## Ba1 O3 Zr1 [I4/mcm, no. 140], under +2.25% shear between [110] and [001]
DFT-HSE06 results
computed energy band gap: 4.68 eV
observed: unstrained Ba1 O3 Zr1 (cubic perovskite, Pm-3m): band gap = 5.3 eV

## S1 Zr1 [P4/nmm, no. 129], under biaxial strain of +1.5% in the (110) plane
DFT-PBEsol results
computed energy band gap: 0.00 eV
observed: unstrained S1 Zr1 (NaCl type, Fm-3m): band gap = 0 eV (a metal, no gap)

## β-MoB, under biaxial strain of +1% in the (100) plane
DFT-r2SCAN results
computed energy band gap: 0.00 eV
observed: unstrained MoB (β, Cmcm): band gap = 0 eV (metallic, no gap)

## Ga2 Hf2 Ir1 Mn2 Rh1 [P-4m2, no. 115]
TPSS results
computed energy band gap: 0.00 eV

## As1 In3 Sb2 [I4/mmm, no. 139]
DFT-PBEsol results
computed energy band gap: 0.00 eV

## In3 Mn1 Sr1 [Pm-3m, no. 221], ε_[001] = +1%, uniaxial
DFT-HSE06 results
computed energy band gap: 0.00 eV

## Co1 Fe2 Ge8 Ni1 [Immm, no. 71], under biaxial strain of +0.8% in the (010) plane
DFT-PBEsol results
computed energy band gap: 0.00 eV

## H6 La1 Na1 Ru1 [F-43m, no. 216]
DD-RSH-CAM results
computed energy band gap: 4.60 eV

## Cr2 Hf1 N5 Ti2 [R3m, no. 160], under biaxial strain of +1.6% in the (0001) plane
DFT-PBEsol results
computed energy band gap: 0.00 eV

## MgZnSe2 [I-42d]
MS-B86bl results
computed energy band gap: 2.38 eV

## Ga1 Mg4 Pb5 [P4/mmm, no. 123]
DFT-r2SCAN results
computed energy band gap: 0.00 eV

## Hg1 Mg1 P4 Pb2 [I-4, no. 82]
PBEsol+D3 results
computed energy band gap: 0.00 eV

## Co1 Sb1 Se4 [C2/m, no. 12]
rVV10 results
computed energy band gap: 0.00 eV

## Cd2 Cu4 Ge2 S1 Se1 Te6 [Cm, no. 8], under biaxial strain of +1.5% in the (001) plane
DFT-HSE06 results
computed energy band gap: 0.74 eV

## tetragonal CaTiO<sub>3</sub> [I4/mcm, no. 140]
r²SCAN+D3(BJ) results
computed energy band gap: 2.78 eV
observed: CaTiO3 (Pnma): band gap = 3.5 eV (powder)

## Sr2CuZn2Sb3 [P63/mmc], at 2 GPa
vdW-DF2 results
computed energy band gap: 0.00 eV